wurtzite AlN (P6₃mc, no. 186), scandium incorporated on the aluminum sublattice neighboring a nitrogen monovacancy (ScAl–VN), charge -2, spin 1/2, about C1 symmetry, nucleus: Al with 3 N at 1.95 to 1.98 Å, 2.77 Å from the atom with the most spin by r2SCAN on HSE06 geometries → quadrupole coupling eQVzz/h of ²⁷Al -5.61 MHz, net spin on the atom (in its Voronoi cell) 0.170 electrons
corundum (Al₂O₃), zirconium incorporated on the aluminum sublattice neighboring hydrogen in an interstitial position (Zr_Al–Hᵢ), charge +1, spin 1/2, about C1 symmetry, nucleus: Al with 6 O at 1.83 to 2.04 Å, 3.36 Å from the atom with the most spin by PBEsol on HSE06 geometries (remark: this charge is never the stable one) → quadrupole coupling eQVzz/h of ²⁷Al 3.32 MHz, net spin on the atom (in its Voronoi cell) 0.006 electrons